crystal; space group; case; theory; nearest-neighbour H–B distance, charge state +1 [Å]; nearest-neighbour H–B distance, charge state -1 [Å]
B4C; Cm; interstitial H; r²SCAN; 1.25; 1.16